Calculated properties

According to DFT (LDA), zinc-blende AlAs (space group F-43m) (+1.5% biaxial strain in the (001) plane) has a strain energy of 3.384 meV atom⁻¹ and an average of the two in-plane principal stresses (tension taken as positive) of 1.598 GPa.

According to DFT-HSE06, ordered ZrSi0.25Ge0.75Te0.5Se0.5 (space group Fmm2) has a mixing energy relative to Zr2Si2TeSe and Zr2Ge2TeSe in the P4mm structure of 2.896 meV atom⁻¹.